Crystal	Symmetry	Method	Cell length a [Å]	c lattice constant [Å]	D_calc [g cm⁻³]	Average nearest-neighbor distance [Å]
In1 O8 Si2 V1	I-4m2, No. 119	PBEsol	6.404	5.941	4.770	1.703